Calculated properties

Crystal; Symmetry; Functional; Result; measured
Hf-Pd-Au compound Hf2Pd2Au; Cmcm, orthorhombic; DFT (r2SCAN); "density 14.30 g/cc; decomposition energy (negative if stable) 33 meV atom⁻¹; atomisation energy per atom 5.62 eV per atom; density of states at the Fermi level 0.51 per eV per atom"; -
strontium holmium telluride Sr2Ho3Te6; C2/m, monoclinic; DFT (r2SCAN); "density 6.22 g/cc; decomposition energy (negative if stable) 13 meV atom⁻¹; density of states at the Fermi level 0.30 per eV per atom"; -
CrScTeO6; P321, trigonal; r2SCAN+U; "density 5.30 g/cc; decomposition energy (negative if stable) 7 meV atom⁻¹"; -
SrZnNiP2O8; P-1, triclinic; r2SCAN+U; "density 4.35 g/cc; decomposition energy (negative if stable) 3 meV atom⁻¹"; -
Sr2Sb; I4/mmm; r2SCAN+rVV10; "density 4.42 g/cc; atomisation energy per atom 3.27 eV per atom; density of states at the Fermi level 0.275 per eV per atom"; -
KAlTe2; I4/mcm; DFT (r2SCAN); "density 4.07 g/cc; decomposition energy (negative if stable) -68 meV atom⁻¹; atomisation energy per atom 3.21 eV per atom"; -
Hg-Sn-Bi compound HgSnBi2; Pmmn, orthorhombic; r2SCAN+rVV10; "density 10.53 g/cc; decomposition energy (negative if stable) 95 meV atom⁻¹; atomisation energy per atom 2.23 eV per atom; density of states at the Fermi level 0.43 per eV per atom"; -
palladium sulfide Pd5S8; F-43m, cubic; DFT (r2SCAN); "density 5.23 g/cc; decomposition energy (negative if stable) 109 meV atom⁻¹; atomisation energy per atom 3.67 eV per atom; density of states at the Fermi level 0.08 per eV per atom"; -
scandium zirconium nitride ScZr5N6; C2/m, monoclinic; DFT (PBEsol); "density 6.94 g/cc; decomposition energy (negative if stable) 0 meV atom⁻¹; density of states at the Fermi level 0.28 per eV per atom"; -
B2 CoFe; Pm-3m, cubic; r2SCAN+rVV10; "density 8.42 g/cc; decomposition energy (negative if stable) -21 meV atom⁻¹; atomisation energy per atom 5.18 eV per atom; density of states at the Fermi level 0.32 per eV per atom"; density = 8.23 g/cm³ (wairauite, calculated from X-ray cell)
BiGeTe3; P-31m, trigonal; DFT (r2SCAN); "density 6.15 g/cc; decomposition energy (negative if stable) -37 meV atom⁻¹; atomisation energy per atom 2.80 eV per atom"; -
lutetium gallium oxide LuGaO3; P6_3cm, hexagonal; r2SCAN+rVV10; "density 8.24 g/cc; decomposition energy (negative if stable) 14 meV atom⁻¹; atomisation energy per atom 6.24 eV per atom"; LuGaO3 (phase not stated): density = 8.8 g/cm³
zirconium iron germanide Zr3Fe4Ge4; Immm, orthorhombic; DFT (r2SCAN); "density 7.58 g/cc; decomposition energy (negative if stable) 35 meV atom⁻¹; atomisation energy per atom 5.14 eV per atom; density of states at the Fermi level 0.49 per eV per atom"; -
tetragonal copper cadmium germanium selenide; -; r2SCAN+rVV10; "density 5.73 g/cc; decomposition energy (negative if stable) 2 meV atom⁻¹; atomisation energy per atom 3.46 eV per atom"; density = 5.707 g/cm³ (stannite, 300 K, X-ray)
CuS2; Pa-3; DFT (r2SCAN); "density 4.38 g/cc; decomposition energy (negative if stable) 10 meV atom⁻¹; atomisation energy per atom 3.45 eV per atom; density of states at the Fermi level 0.48 per eV per atom"; density = 4.24 g/cm³ (pyrite type)
Sc-Mg-Ag compound ScMg2Ag; F-43m, cubic; DFT (r2SCAN); "density 4.18 g/cc; decomposition energy (negative if stable) 5 meV atom⁻¹; atomisation energy per atom 2.72 eV per atom; density of states at the Fermi level 0.51 per eV per atom"; -